Calculated properties

When the (11-20) surface plane of hexagonal CdTe (11.7 Å film) is calculated with DFT-r2SCAN, the ionization potential is 5.63 eV. In the lab, CdTe (F-43m) shows an ionisation energy of 5.8 eV.